Simulation summary

Calculations on ZnGa2SnN4 (space group I-42m) with PBEsol0 yield a calculated band gap of 2.52 eV.

With HSE06, we obtain for CsO4I (space group F-43m) (remark: without LO-TO splitting) a top optical phonon of 867 cm-1.

Calculations on Sc2O2Se (space group P-3m1) with LC-ωPBE yield a calculated band gap of 7.05 eV.

With MACE-MPA-0 (machine-learned potential), we obtain for TiV3 (space group P4/mmm) an energy of formation of 0.08 eV/atom.